Calculated properties

| Formula | Case | Method | Remark | Result |
|---|---|---|---|---|
| Nb_5/CoSi₂(111) (bare, Si-Co-Si-terminated) | lowest heaped or upright form | r2SCAN+rVV10 | - | d_min(Nb-Nb) in the cluster 2.53 Å; minimum distance to surface Si atoms 2.46 Å; cluster net charge from Bader analysis 3.23 e; ms of the cluster (Hirshfeld, net) 1.3 μB; cluster adhesion energy referenced to the unrelaxed gas-phase cluster in its supported shape (positive means bound) 20.33 eV |
| As dangling bond (backed by two Ga and one As) with added OH near the interface of Al2O3 on As-terminated GaAs(001) | 1.2 Å into the GaAs from interface 2, the lower As-terminated (001) face of GaAs against Al2O3 | TASK | one site in one model; one charge is only metastable; a lower structure may be missing; the passivant also bonds to other atoms; the passivant doesn't stay bonded at the defect; the defect moves or rebonds away from this site; its depth differs with its charge; the same calculation in HSE06 missed its lab check | (0/-2) charge transition level above the VBM of GaAs -0.14 eV |
| gallium nitride (GaN) | Mn(Ga)-Sc(Ga) pair, charge 0, spin 2, about Cs symmetry, nucleus: N with 3 Ga at 1.95 Å and 1 Mn at 2.04 Å, 2.04 Å from the atom with the most spin | DFT-HSE06 | - | principal component of A(¹⁴N) with the smallest absolute value 2.90 MHz; principal component of A(¹⁴N) with the second-largest magnitude 3.83 MHz; largest-magnitude principal value of the ¹⁴N hyperfine tensor 5.54 MHz; core polarisation term of the ¹⁴N isotropic HFCC -0.56 MHz |
| clean anatase TiO₂(101) surface | surface Ti atom (bonded to 5 O, and to C of the adsorbate; 0.8 Å below the adsorbate-free surface's top heavy atom) beside intact adsorbed CO, coverage 0.86 per nm² | PBEsol ΔSCF on r2SCAN+rVV10 geometries | less sure for a transition metal in a compound | Ti 2p3/2 CLS relative to the substrate component -0.02 eV |
| α-quartz SiO₂(0001) terminated by 9.7 geminal silanols per nm², after OH → Cl exchange of 9.7 per nm² | removal of one surface atom as SiCl4(g), 1.44 nm² cell | r2SCAN+rVV10 | not checked against measurements; a rebuilt layer, which a real surface needn't reach; an upper bound | energy required for removal at the least strongly held site found, any ligands being taken from the surface 1.39 eV |
| the aqueous oxidation of the Si-Ge bond of SiH2(GeH3)-GeH3 (a cluster model of SiGe) by Cl2 | 3 further explicit waters, etchant at 1 mol/L, one-step oxidation | PBE0-D3(BJ)/SMD//B3LYP-D4 | this method missed its lab check | Gibbs free energy of association of the separated reactants into the reactant complex at 25 °C 26.1 kJ/mol; Gibbs energy at 25 °C of the activated complex (forming Si···Cl and Ge···Cl, breaking Si···Ge and Cl···Cl) minus that of the isolated reactants 77.9 kJ/mol; ΔGPC relative to isolated reactants (T = 25 °C) -305.4 kJ/mol |
| interstitial O near the Al₂SiO₅/GaN(0001) interface | 4.6 Å into the amorphous Al2SiO5 from interface 2, the N face, (000-1), of GaN against Al2SiO5, bonded to 2 Al + 1 O at charge 0, bonded to 2 Al at charge -2, Fermi level at the VBM of GaN, against O2 molecules | HISS | one site in one model; includes a wider rearrangement of the stack; the defect moves or rebonds away from this site; its depth differs with its charge; not checked against measurements | formation energy (q = -2) 4.13 eV |
| elementary step Ir(CH₂CHCH₂)(CO)₃* + O* ⟶ Ir(CH₂CCH₂)(CO)₃* + OH* on O-precovered Ir(211) at 7.7 O per nm² | 1.82 nm² cell | RPBE//rev-vdW-DF2 | the barrier may be too high, as the path starts above the reactants' lowest state; the clean surface was searched harder than the layer; the clean surface's cell may differ in width; the clean surface's value is doubtful | TS energy shift, covered minus clean surface, gas-referenced 5.21 eV |
| gaseous SnMe3(acac) | name: (acetylacetonato)trimethyltin | binary-encounter-Bethe (BEB) theory on G0W0 levels//ωB97X-D3(BJ) | this method missed its lab check | total electron-impact ionization cross section at the peak 30.1 Å² |
| reaction 5 MoO2Br2(g) + 8 SiHCl3(g) + 18 H2(g) → Mo5Si3(s) + 5 SiBr2(g) + 24 HCl(g) + 10 H2O(g) | - | rev-vdW-DF2 | this method missed its lab check, putting depositions too far uphill | ZPE-uncorrected reaction energy (electronic energies only) 17.76 eV; ΔrG at 200 °C, pi = 1 bar for every gas 12.73 eV; ΔrG at 300 °C, pi = 1 bar for every gas 11.37 eV; ΔrG at 400 °C, pi = 1 bar for every gas 10.06 eV |
| gaseous Mg(SiMe3)2 | name: bis(trimethylsilyl)magnesium | binary-encounter-Bethe (BEB) theory on Hartree-Fock orbitals with an ωB97M-V threshold | not checked against measurements | total electron-impact ionization cross section Q_ion(50 eV) 27.7 Å²; total electron-impact ionization cross section Q_ion(70 eV) 28.4 Å²; total electron-impact ionization cross section Q_ion(100 eV) 26.7 Å²; total electron-impact ionization cross section Q_ion(200 eV) 20.3 Å²; total electron-impact ionization cross section Q_ion(500 eV) 11.5 Å²; total electron-impact ionization cross section Q_ion(1000 eV) 6.86 Å² |
| isolated Ca atom on defective free-standing ML 1H-MoTe₂ (one V_Te, upper Te sublayer) | where it lands from below | r2SCAN+rVV10 | - | q_Bader(Ca) 1.43 e; Hirshfeld spin moment of Ca 0.01 μB; M_tot 2 μB; shortest calcium–tellurium distance 2.92 Å |